Calculated properties

Within r2SCAN+rVV10//rev-vdW-DF2, TiH(NH2)Cl* → TiHCl* + NH2* on N/Ti-terminated TiN(100) (remark: the same calculation in rev-vdW-DF2 missed its lab check) is found to have an activation barrier from the adsorbed reactant of 1.52 eV.

atomic H adsorbed on Al-terminated θ-CuAl2(001) precovered with 5.5 Cl per nm² (cell cross-section 1.46 nm^2) was studied in RPBE//rev-vdW-DF2 (remark: the same calculation in rev-vdW-DF2 missed its lab check on clean surfaces), where its formation energy (against H2(g)) equals 0.12 eV and its change in adsorption energy from the clean surface (positive if weaker) equals 0.15 eV.

Within ωB97M-V//ωB97X-D3(BJ), the gas-phase fragmentation of TaI4⁺ to I⁺ and neutral TaI3 (remark: not checked against measurements; includes a large, rough spin-orbit shift; a ground state's spin is unsure) is found to have a dissociation energy at 0 K of 6.40 eV.

Bis(acetylacetonato)dicarbonylruthenium adsorbed on a full inhibitor layer of aniline (bound by aniline → C6H6N* + ½ H2; 1.9 per nm²) on clean Ru(0001) surface (simulation cell cross-section 1.57 nm²) was studied in transition-state theory on optB88-vdW//r2SCAN+rVV10 (remark: not checked against measurements; with estimated vibrations), where its Arrhenius activation energy of molecular desorption (250 °C) equals 2.15 eV, its log10 of the rate constant of molecular desorption in s⁻¹ (150 °C) equals -5.3, its log10 of the rate constant of molecular desorption in s⁻¹ (250 °C) equals -0.4 and its log10 of the rate constant of molecular desorption in s⁻¹ (350 °C) equals 3.0.

Within HSE06 ΔSCF on r2SCAN+rVV10 geometries, a surface N atom (bonded to 2 Si, and to Al of the adsorbate; 1.4 Å below the adsorbate-free surface's top heavy atom) beside the adsorbed product of the step N-H* + AlEt3 → N-AlEt2* + C2H6 on β-Si3N4(0001) slab terminated by 6.0 NH2 and 6.0 NH per square nanometer of surface (adsorption density 0.67 nm⁻²) (remark: its lab check passed, but had no case like this; the product may have lower forms) is found to have a core-level N 1s binding energy (from the vacuum level of the adsorbate-free surface, calibrated to one measured line) of 399.85 eV and a core-level N 1s binding-energy shift (relative to the substrate's own line) of -0.59 eV.

O-vacancy defect near the interface of an amorphous ZrO2 film on amorphous Al2O3 (5.2 Å deep in the a-Al2O3 layer measured from interface 2, bonded to 3 Al) was studied in HISS (remark: one site in one model; a lower structure may be missing; the same calculation in HSE06 missed its lab check), where its transition level above valence band of amorphous ZrO2 (+2/0) equals 4.45 eV.

an isolated neutral Tl–Tl atom pair (pair energy minus the sum of the isolated-atom energies, lowest state found) was studied in scalar-relativistic LDA (remark: not checked against measurements), where its interaction energy (1 Å apart) equals 410.8 eV and its interaction energy (1.1 Å apart) equals 264.4 eV.

the thermal ALD cycle MoCl5 / purge / HCOOH / purge for Mo on Mo(321) (doses: 10 Pa for 2 s then 100 Pa for 10 s, with 5 s purges) was studied in a mean-field microkinetic model on optB88-vdW//rev-vdW-DF2 (worse than guessing on published processes) (remark: this model missed its lab check; every site acts as a step edge in the model; no growth of Mo, with solid MoCl2 favoured; that may be false, as this functional puts deposition too far uphill), where its net Mo growth per cycle (100 °C) equals 0.00 atoms/nm², its net Mo growth per cycle (200 °C) equals 0.00 atoms/nm² and its net Mo growth per cycle (300 °C) equals 0.00 atoms/nm².